Calculated properties

Q: What does DFT-r2SCAN give for hcp lead (DFT-r2SCAN optimised crystal structure)?
A: The product ρλ of resistivity and mean free path (constant mean free path, along a) is 9.02 ×10⁻¹⁶ Ω m², the product ρλ of resistivity and mean free path (constant mean free path, along c) is 7.81 ×10⁻¹⁶ Ω m² and the product ρλ of resistivity and mean free path (constant mean free path, from the conductivity's mean over directions) is 8.58 ×10⁻¹⁶ Ω m².